Computed values

slab model of the tetragonal ZrO2 (100) surface (P42/nmc, free-standing, 8 cation layers), indexed on a 3.6 × 3.6 × 5.2 Å cell, with 3 H2O taken up on each face per 37 Å² cell / PBEsol on r2SCAN+rVV10 geometries (remark: the same calculation in r2SCAN+rVV10 missed its lab check; rough, as the bare film leaves this phase) / ΔE per adsorbed H2O with respect to the clean film (negative when adsorption is favored) -1.132 eV
isolated slab with 8 metal-atom layers built from bulk ferroelectric Pca21 Hf0.5Zr0.5O2 in the (011) orientation, polar axis c, Hf and Zr in alternate planes, with 1 × (Cl⁻ added on the positive face and H⁺ added on the negative face) per 37 Å² cell / r2SCAN on r2SCAN+rVV10 geometries (remark: not checked against measurements; rough, as the bare film leaves this phase) / HCl uptake energy of the bare film, normalised to the number of charge pairs placed on its faces (negative if favourable) -1.439 eV
slab model of the tetragonal HfO2 (110) surface (P42/nmc, free-standing, 6 cation layers), indexed on a 3.6 × 3.6 × 5.2 Å cell, with 4 H2O taken up on each face per 26 Å² cell / one-shot HSE06 on r2SCAN+rVV10 orbitals and geometries (remark: the same calculation in r2SCAN+rVV10 missed its lab check; the bare film was held to its symmetry) / ΔE per adsorbed H2O with respect to the clean film (negative when adsorption is favored) -1.079 eV